We ran r²SCAN with semicore states on an In atom (bonded to 6 O at 2.17 to 2.36 Å) in a-InGaZnO₄ (undefected host, quenched structure no. 1) (remark: such values missed their lab check, which had only other elements; a learned potential made the glass; the sign means little, as η is near 1) and found that its nuclear quadrupole interaction constant C_Q(¹¹⁵In) is 122 MHz.